Pt3AgO6 (Cmmm) by DFT (r2SCAN) (remark: the magnetic order is undecided) → total magnetic moment per atom 0.1 Bohr magnetons per atom
InZnFe6H2 (Fm-3m), transition: Curie by PBE disordered spins, mean field → mean-field Curie temperature from disordered local moments 1461 K
ZrOF2 (P4/mmm) by hybrid DFT (HSE06) → calculated energy band gap 5.0 eV
MnCaBaH7 (P-421m) by DFT (PBEsol) → total magnetic moment per atom 0.0 Bohr magnetons per atom